Calculated properties

| formula | symmetry | case | theory | remark | strain energy [meV per atom] |
|---|---|---|---|---|---|
| Ag3Cu3Sn2 | Pmm2, orthorhombic | under biaxial strain of -1.5% in the (100) plane | PBEsol | doubtful | 3.058 |